Simulation summary

rhombohedral TaAgO₃ (space group #167) was studied in DFT-PBE, where its mean clamped-ion dielectric constant equals 6.653 and its static refractive index n(0) averaged over directions equals 2.579.